crystal	system	theory	remark	result
TiN(111), with a full layer of O in the places of the next N, and H on one O in three	F atom (bonded to Hf) of intact adsorbed HfF4, coverage 1.08 per nm²	r2SCAN ΔSCF on r2SCAN+rVV10 geometries	not checked against measurements; an idealized termination	initial-state part of the F 1s shift (relative to F bonded to Hf in gaseous HfF4, after adding the adsorbate-free surface's work function) -2.25 eV
bare α-Al2O3(0001)	F atom (in F4Mo; bonded to Mo; one of 3 alike) of reacted MoF6 (split into F4Mo (on Al and O) and 2 × F (on Al)), coverage 0.73 per nm²	r2SCAN ΔSCF on r2SCAN+rVV10 geometries	not checked against measurements; other products may be lower	initial-state part of the F 1s shift (relative to F bonded to Mo in gaseous MoF6) -1.35 eV
H–Si(111) (one Si–H bond per top-layer atom)	F atom (in F2N; bonded to N; one of 2 alike) of reacted NF3 (split into F2N (on Si) and F (on Si)), at a coverage of 0.87/nm²	r2SCAN ΔSCF on r2SCAN+rVV10 geometries	not checked against measurements; other products may be lower	initial-state part of the F 1s shift (relative to F bonded to N in gaseous NF3) -1.69 eV